First-principles data

r²SCAN+D4 predicts that a cesium-for-rubidium substitution (Cs_Rb) in cubic rubidium hexabromotellurate (substitution level 1/8) (remark: doubtful: it includes the strain energy of another functional's geometry) has an energy of substitution of -0.26 eV.
DFT (PBEsol) predicts that a neutral hydrogen interstitial defect (H_i) in HfTh3Pd12 (P-3m1, No. 164) (32-site supercell) has a density of electronic states g(E) within roughly 0.4 eV on either side of the Fermi level of 0.246 states/eV per atom.
DFT (PBE) predicts that the (110) surface of Al3PN2 (Cmc21) (10.1 Å film) has a calculated electronic band gap of 2.20 eV.
DFT (r2SCAN) predicts that TiV2WO10 (Pmn21) (remark: doubtful) has a hole effective mass (harmonic mean over directions) of 2.194 mₑ.
hybrid DFT (HSE06) predicts that the (11-20) surface of HgZnSSe (P3m1) (4.0 Å film) has an ionization potential of 6.51 eV.
LAK predicts that the (110) surface plane of aluminum antimonide (AlSb) (19.6 Å thick film) (remark: doubtful: it includes the strain energy of another functional's geometry) has a specific surface energy of 0.68 J/m^2.
DFT (PBE) predicts that In substituting for Cd (site 2 of 2) in Cd3MnS4 (I-42m) (1 in 12) has a lattice parameter along the a axis of 5.860 Å, a unit-cell edge length c of 11.62 Å, an avg. dopant–NN distance (4 neighbors) of 2.617 Å and a per-atom volume change ΔV/V0 of 0.714 %.
DFT (PBEsol) gives HfNi2Si2 (I4/mmm, No. 139) a lattice parameter along the a axis of 3.718 Å, a unit-cell edge length c of 9.620 Å, a density ρ of 8.790 g/cm3, an average nearest-neighbor distance of 2.369 Å and a shortest nearest-neighbor distance of 2.245 Å.
DFT (r2SCAN) gives YRh2Ge2(100) surface (I4/mmm, No. 139) (6.1 Å thick film) a density of electronic states g(E) within roughly 0.2 eV on either side of the Fermi level of 0.548 states/eV per atom.
PET-OMat-S (machine-learned potential) predicts that Ti3Co3SiGe2 (P-6) has a V/N of 13.5 Å3/atom.
SevenNet-0 (machine-learned potential) predicts that H4Pb2CuO4BrCl (P4mm) has a bulk modulus B0 of 28 GPa.
DFT (PBEsol) predicts that Al4Ni3Ag (R-3m) (remark: doubtful: it includes the strain energy of another functional's geometry) has a heat of formation of -0.27 eV per atom.